Computed values

r2SCAN+rVV10 gives Pm-3m HfRu(111) on P63/mmc Os(0001) a work of separation of 4.70 J/m², a shortest distance across of 2.50 Å and a contact potential of -1.22 eV.

r2SCAN+rVV10 predicts that Cu (111) (Fm-3m) deposited on MnTiO3 (0001) (R-3) (remark: this method failed a lab check: work of separation) has a work of separation of 1.09 J/m².

r2SCAN+rVV10 gives TaSi2 (10-10) (P6422) deposited on TiW (100) (Fd-3m) [bcc (100)] a work of separation of 4.73 J/m², a shortest distance across of 2.40 Å and a contact potential of 0.770 eV.

r2SCAN+rVV10 predicts that ZnS (110) (F-43m) deposited on CdSe (110) (F-43m) has a work of separation of 0.248 J/m², a shortest distance across of 2.52 Å and an interface dipole of 0.0552 eV.